Calculated properties

PdHfMg (P4/nmm, no. 129); DFT (PBEsol); modulus of rigidity: 48 GPa; Young's modulus E: 122 GPa
Ni<sub>3</sub>Fe<sub>2</sub>Sr (P6/mmm, no. 191); r2SCAN meta-GGA; modulus of rigidity: 66 GPa; Young's modulus E: 166 GPa